{"compound": "gaseous Sn(O2CH)2", "system": "name: bis(formato)tin", "method": "ωB97X-D3(BJ)", "zero-point vibrational energy (ZPVE) [eV]": 1.295}